Computed values

compound	system	functional	remark	quadrupole coupling C_Q of ⁷¹Ga [MHz]	field-gradient asymmetry η
amorphous InGaZnO4	Ga atom (neighbours O at 1.83, 1.86 and 1.88 Å; H at 1.56 Å; nearest metal Ga at 2.93 Å; 1.56 Å from the defect) at an O vacancy holding one H (charge -1; as H on metal; the missing O was bonded to 1 In, 2 Ga and 1 Zn; nearest metals Ga at 1.5 Å, Zn at 1.7 Å, In at 2.4 Å, Ga at 2.5 Å and Ga at 2.9 Å)	HSE06 on r2SCAN geometries	such values missed their lab check; a learned potential made the glass; it may ionize in a larger cell; metals trap two of the electrons, and in HSE06 such forms are almost never as stable as charge +1; the sign means little, as η is near 1	11.7	0.99